Computed values

compound & space group & functional & remark & lowest Γ-point phonon frequency excluding acoustic modes (imaginary reported as negative) [cm^-1] \\
\hline
InAlPBi & P3m1, No. 156 & SevenNet-l3i5 (machine-learned potential) & - & 47.96 \\
NbWRu2Ni4Si10 & C2, #5 & MACE-MPA-0 (machine-learned potential) & - & 69.09 \\
BaFe$_{2}$As$_{4}$O$_{14}$ & C2/c, No. 15 & MACE-MPA-0 (machine-learned potential) & not the ground state & 28.26 \\
CaPt$_{4}$In$_{2}$Sn & R$\bar{3}$m, No. 166 & r2SCAN meta-GGA & doubtful: it relaxed to a cell whose proportions differ from the given one's by over 8% & 40.43 \\